DFT results

Task: estimate the MGGAC result for intermetallic NbZn2Tl (P4/mmm).
Answer: electronic density of states near the Fermi level (within about 0.4 eV) 0.255 states/eV per atom

Task: estimate the DFT-PBEsol result for SrFeCoP2 (strontium iron cobalt phosphide) (I-4m2).
Answer: enthalpy of formation -0.94 eV per atom

Q: What does DFT (LDA) give for U2SbAsSe2 (P21/m) (2 + 2 superlattice) (remark: doubtful: it includes the strain energy of another functional's geometry)?
A: The enthalpy of formation is -0.78 eV per atom.

Q: What does DFT-PBEsol give for intermetallic MnCoFe2 (P4/mmm) (4 + 4 superlattice)?
A: The ρ is 8.654 g/cm^3, the average nearest-neighbor distance is 2.409 angstrom, the unit cell dimension a is 2.784 angstrom, the c-axis lattice parameter is 22.33 angstrom, the average distance from Co to its 8 nearest neighbors is 2.420 angstrom and the average distance from Mn to its 8 nearest neighbors is 2.407 angstrom.

Task: estimate the DFT-r2SCAN result for intermetallic Ta2WAl (P4/mmm).
Answer: unit cell dimension a 3.338 angstrom, c-axis lattice parameter 6.036 angstrom, ρ 14.14 g/cm^3, average nearest-neighbor distance 2.797 angstrom and average distance from Ta to its 14 nearest neighbors 2.986 angstrom

Task: estimate the rMS-RPBEl result for α-iron disilicide.
Answer: electronic density of states near the Fermi level (within about 0.4 eV) 0.370 states/eV per atom

Task: estimate the DFT-r2SCAN result for intermetallic Au6CuPdIn2 (P3m1) (1 + 1 superlattice).
Answer: ρ 13.43 g/cm^3, average nearest-neighbor distance 2.690 angstrom, unit cell dimension a 4.483 angstrom, c-axis lattice parameter 11.24 angstrom, average distance from Cu to its 11 nearest neighbors 2.925 angstrom and average distance from Pd to its 11 nearest neighbors 2.987 angstrom

Task: estimate the DFT-HSE06 result for Ir3SiGe (P2/m) (1 + 1 superlattice) (remark: doubtful: it includes the strain energy of another functional's geometry).
Answer: enthalpy of formation -0.57 eV per atom